Simulation summary

With r2SCAN, we obtain for substitutional O on the N site (O_N) in hexagonal ordered Hf2In0.5Ga0.5N [P-6m2, #187] (sublattice concentration 1/8) an a of 3.216 Å, a lattice parameter c of 14.34 Å, an average nearest-neighbor distance at the 6-coordinate dopant site of 2.287 Å and a volumetric strain based on volume per atom of -0.045 %.
Calculations on cubic LiNbCoAl [F-43m, #216] with r2SCAN yield an a of 5.918 Å.
With r2SCAN, we obtain for Ga substituting for Si (site 5 of 5) in PtNi3Si5 [P3m1] (1 in 20) an a of 3.758 Å, a lattice parameter c of 9.877 Å, an average nearest-neighbor distance at the 4-coordinate dopant site of 2.345 Å and a volumetric strain based on volume per atom of 0.552 %.
With r²SCAN+D3(BJ), we obtain for substitutional Si on the Bi site (Si_Bi) (site 1 of 3) in monoclinic Bi3InSe6 [Cm, #8] (sublattice concentration 1/9) an a of 7.067 Å, a unit-cell edge length b of 4.084 Å, a lattice parameter c of 19.58 Å, an average nearest-neighbor distance at the 6-coordinate dopant site of 2.936 Å and a volumetric strain based on volume per atom of -0.114 %.
With r2SCAN, we obtain for In3Ga2N5 [Imm2] an a of 3.373 Å, a unit-cell edge length b of 16.93 Å and a lattice parameter c of 4.824 Å.
Calculations on Co substituting for Ru in CaRu2Zn2B [P4/mmm] (1 in 8) with r2SCAN yield an a of 4.157 Å, a lattice parameter c of 5.401 Å, an average nearest-neighbor distance at the 2-coordinate dopant site of 2.023 Å and a volumetric strain based on volume per atom of -1.335 %.
Calculations on substitutional Rh on the Si site (Rh_Si) in cubic SiC2N4 [Pn-3m, #224] (sublattice concentration 1/8) with r2SCAN yield an a of 6.704 Å, an average nearest-neighbor distance at the 4-coordinate dopant site of 1.909 Å and a volumetric strain based on volume per atom of 2.875 %.
With r²SCAN+D3(BJ), we obtain for substitutional Au on the Se site (Au_Se) (site 2 of 2) in 2H epsilon-GaSe (sublattice concentration 1/16) an a of 3.763 Å, a lattice parameter c of 15.79 Å, an average nearest-neighbor distance at the 3-coordinate dopant site of 2.506 Å and a volumetric strain based on volume per atom of -1.376 %.
Calculations on substitutional As on the S site (As_S) (site 3 of 5) in a sheet of ordered Hf0.5Zr0.5S1.25Te0.75 (sublattice concentration 1/15) with r2SCAN yield an a of 3.731 Å, a unit-cell edge length b of 13.18 Å, a z_max − z_min of the atomic positions of 3.968 Å, an average nearest-neighbor distance at the 3-coordinate dopant site of 2.620 Å and a relative change in area per atom of 0.227 %.
With HSE06, we obtain for monoclinic BeAs2 [P21/c, #14] an a of 8.634 Å, a unit-cell edge length b of 7.274 Å, a lattice parameter c of 7.520 Å, a density of 4.578 g/cc, an average nearest-neighbor distance ⟨dNN⟩ of 2.239 Å and a cell angle beta (conventional cell) of 102.6 degrees.
Calculations on substitutional Hf on the Fe site (Hf_Fe) (next to 4 Fe and 4 Si) in gupeiite (Fe3Si) (sublattice concentration 1/24) with r2SCAN yield an a of 5.699 Å, an average nearest-neighbor distance at the 8-coordinate dopant site of 2.620 Å and a volumetric strain based on volume per atom of 4.211 %.
With PBEsol, we obtain for Fe substituting for Cr (next to 3 Al and 9 Cr) in Cr5Al8 [R3m] (1 in 10) an a of 12.69 Å, a lattice parameter c of 7.690 Å, an average nearest-neighbor distance at the 12-coordinate dopant site of 2.467 Å and a volumetric strain based on volume per atom of -0.728 %.
With PBEsol, we obtain for trigonal ordered GeS0.5Se0.5 [P3m1, #156] an a of 3.838 Å and a lattice parameter c of 19.39 Å.
Calculations on Fe substituting for Al (next to 4 Al and 8 Ni) in Ni5Al3 [Cmmm] (1 in 12) with r2SCAN yield an a of 6.630 Å, a unit-cell edge length b of 7.366 Å, a lattice parameter c of 3.707 Å, an average nearest-neighbor distance at the 12-coordinate dopant site of 2.535 Å and a volumetric strain based on volume per atom of -0.209 %.
With PBEsol, we obtain for cubic Y2RuCo [Fm-3m, #225] an a of 6.651 Å, a density of 7.628 g/cc, an average nearest-neighbor distance ⟨dNN⟩ of 2.880 Å and a shortest interatomic distance of 2.880 Å.
Calculations on substitutional Te on the S site (Te_S) (site 6 of 7) in monoclinic Ag4CdGe2S7 [Cc, #9] (sublattice concentration 1/14) with HSE06 yield an a of 17.72 Å, a unit-cell edge length b of 6.973 Å, a lattice parameter c of 10.71 Å, an average nearest-neighbor distance at the 4-coordinate dopant site of 2.750 Å and a volumetric strain based on volume per atom of 2.344 %.
With r2SCAN, we obtain for Cu2ZnSnS4 [Pmc21] an a of 7.616 Å, a unit-cell edge length b of 6.621 Å, a lattice parameter c of 6.322 Å, a density of 4.578 g/cc, an average nearest-neighbor distance ⟨dNN⟩ of 2.303 Å and a mean interatomic distance between copper and its 4 nearest neighbouring atoms of 2.299 Å. When Cu2ZnSnS4 (tetragonal, I-4) is measured, the density is 4.6 g/cm³.
Calculations on substitutional Hg on the Zn site (Hg_Zn) in tetragonal MnZnGa2 [P4/mmm, #123] (sublattice concentration 1/8) with r2SCAN yield an a of 3.945 Å, a lattice parameter c of 3.868 Å, an average nearest-neighbor distance at the 12-coordinate dopant site of 2.839 Å and a volumetric strain based on volume per atom of 2.278 %.
With r2SCAN, we obtain for Ge substituting for As in Cu5SnAs [P4/mmm] (1 in 4) an a of 4.045 Å, a lattice parameter c of 6.206 Å, an average nearest-neighbor distance at the 8-coordinate dopant site of 2.426 Å and a volumetric strain based on volume per atom of -0.430 %.
Calculations on WNbPt2 [C2/m] with r2SCAN yield an a of 5.531 Å, a unit-cell edge length b of 8.231 Å, a lattice parameter c of 2.762 Å, a density of 17.61 g/cc, an average nearest-neighbor distance ⟨dNN⟩ of 2.762 Å and a mean interatomic distance between niobium and its 12 nearest neighbouring atoms of 2.813 Å.
With r2SCAN, we obtain for rhombohedral LiTl2TiCl6 [R-3, #148] an a of 7.023 Å, a lattice parameter c of 17.11 Å, a density of 4.609 g/cc, an average nearest-neighbor distance ⟨dNN⟩ of 2.614 Å and a shortest interatomic distance of 2.421 Å.
With r2SCAN, we obtain for tetragonal Cr4Rh4Ni5 [I4/m, #87] an a of 9.210 Å, a lattice parameter c of 3.623 Å, a density of 9.868 g/cc, an average nearest-neighbor distance ⟨dNN⟩ of 2.417 Å and a shortest interatomic distance of 2.396 Å.
With r2SCAN, we obtain for rhombohedral Ta2Nb2TiC5 [R3m, #160] an a of 3.146 Å and a lattice parameter c of 38.45 Å.
Calculations on hexagonal WSi2 [P6222, #180] with PBEsol yield an a of 4.576 Å and a lattice parameter c of 6.602 Å. In experiments on it, a = 4.614, c = 6.414 Å (hexagonal).
With PBEsol, we obtain for Cu3Al [Immm] an a of 4.077 Å, a unit-cell edge length b of 4.079 Å, a lattice parameter c of 5.768 Å, a density of 7.535 g/cc, an average nearest-neighbor distance ⟨dNN⟩ of 2.497 Å and a mean interatomic distance between aluminum and its 8 nearest neighbouring atoms of 2.497 Å.
Calculations on substitutional Cl on the S site (Cl_S) (6-fold site) in cubic Sc6ZrS8 [Fm-3m, #225] (sublattice concentration 1/32) with r2SCAN yield an a of 10.39 Å, an average nearest-neighbor distance at the 6-coordinate dopant site of 2.761 Å and a volumetric strain based on volume per atom of 0.416 %.
Calculations on rhombohedral Sc8GaB18 [R-3m, #166] (dopants far apart) with r2SCAN yield an a of 9.364 Å, a lattice parameter c of 21.18 Å and a minimum distance between the two gallium atoms of 5.407 Å.
Calculations on tetragonal Sr2YRh4Sb3 [P-4m2, #115] with r2SCAN yield an a of 4.456 Å and a lattice parameter c of 11.32 Å.
Calculations on monoclinic Al3PSb2 [Pm, #6] with r2SCAN yield an a of 7.275 Å, a unit-cell edge length b of 4.201 Å and a lattice parameter c of 10.26 Å.
With r2SCAN, we obtain for monoclinic Mg2Pd3As2 [C2/m, #12] an a of 10.32 Å, a unit-cell edge length b of 3.734 Å and a lattice parameter c of 6.660 Å.
With r2SCAN, we obtain for monoclinic Sc4Ir2In [C2/m, #12] an a of 8.093 Å, a unit-cell edge length b of 4.670 Å, a lattice parameter c of 7.893 Å, a density of 8.045 g/cc, an average nearest-neighbor distance ⟨dNN⟩ of 2.739 Å and a mean interatomic distance between indium and its 14 nearest neighbouring atoms of 3.073 Å.
With r2SCAN, we obtain for hexagonal Ni3Sn an a of 5.250 Å and a lattice parameter c of 4.211 Å. As measured, Ni3Sn (P63/mmc) has a = 5.286, c = 4.249 Å (hexagonal).